First-principles data

HSE06-D3(BJ)//r2SCAN+rVV10 run on AlN(10-10) with NH₂ on every surface Al and H on every surface N, one per atom, reaction N-AlMe(OiPr)* + H → N-AlMe(OCMe2)* + H2 (hydrogen abstraction by a radical; following N-H* + AlMe2(OiPr) → N-AlMe(OiPr)* + CH4; the grafted Al is bonded to one N and one NH2 of the surface), surface cell area 0.93 nm² (remark: not checked against measurements; no saddle was found) finished: energetic span of the reaction path, desorption included (largest rise from any state to a later one) = 0.08 eV
r2SCAN+rVV10 run on HF on α-cristobalite SiO₂(101) with 4.9 Si-H/nm², intact molecule, surface coverage 0.61 nm^-2 finished: adsorption-induced deformation energy of the surface = 0.05 eV, adsorbate deformation energy = 0.01 eV, adsorbate-surface interaction energy E_int at the adsorbed geometry = -0.40 eV, change in nonlocal dispersion energy on adsorption = -0.07 eV, ΔZPE of adsorption = 0.07 eV, highest harmonic wavenumber of the adsorbate = 3750 cm^-1
r2SCAN on HSE06 geometries run on ZnO, vacancy–Cu complex (Va_Zn–Cu_Zn), charge +1, spin 2, about C1 symmetry, nucleus: O with 3 Zn at 2.00 to 2.02 Å, 3.87 Å from the atom with the most spin (remark: the ground state is unsure; sensitive to the k-mesh; in a test radical the isotropic part was over 25% off the all-electron value) finished: ¹⁷O A_iso = -18.3 MHz, anisotropic ¹⁷O hyperfine coupling constant b (A∥ = a + 2b) = -22.1 MHz
HISS run on O-vacancy defect with 2 added F near the interface of amorphous SiO₂ on amorphous InGaZnO₄, model 2, 1.2 Å into the a-InGaZnO₄ from interface 1 (remark: one site in one model; the defect moves or rebonds away from this site; a nearby site is lower; a lower structure may be missing; not checked against measurements) finished: DFT reaction energy of passivation against F₂ molecules, EF at mid-gap in amorphous InGaZnO₄ (negative values exothermic) = -4.98 eV, passivation energy by reaction with 2 HF molecules and release of H₂, negative if exothermic, Fermi level at midgap of amorphous InGaZnO₄ = 1.10 eV
ωB97M-V//ωB97X-D3(BJ) run on gas-phase dissociative ionization e⁻ + GeCl(NMe2)2 → GeCl(NMe2) + NMe2⁺ + 2 e⁻ (remark: not checked against measurements; a ground state's spin is unsure; the ion is taken intact, though it has a lower isomer) finished: thermodynamic threshold energy at 0 K = 9.68 eV
RPBE//r2SCAN+rVV10 run on MgF₂(110), reaction Mg* + 2 F* + SiCl4(g) → Mg vacancy + MgFCl(g) + SiFCl3(g) at a top Mg atom (originally bonded to 5 F), surface unit cell of 1.58 nm² (remark: r2SCAN+rVV10 missed its lab check on which materials etch) finished: overall reaction energy per removed atom = 3.73 eV
rev-vdW-DF2 with HSE06 band edges run on In₄AsP₃ in P-43m, No. 215, N on the P site (N_P), ordered alloy, elemental reference states for all atomic chemical potentials (remark: not checked against measurements) finished: defect formation energy E^f for a mid-gap Fermi level = 1.06 eV, defect charge state q (EF at midgap) = 0.00 e
r2SCAN+rVV10 run on (2×1)-reconstructed Si₀.₅Ge₀.₅(100) with each dimer atom capped by a single H, surface Ge atom (bonded to H and 2 Ge, and to Al of the adsorbate; 0.2 Å above the adsorbate-free surface's top heavy atom) beside reacted AlMe2(OiPr) (inserted into a surface Ge-Si bond), adsorption density 0.82 nm⁻² (remark: one random arrangement of the alloy; other products may be lower) finished: Ge–H bond length = 1.55 angstrom, bond length d(Ge-Ge) = 2.44 angstrom, bond length between surface Ge and adsorbate Al = 2.52 angstrom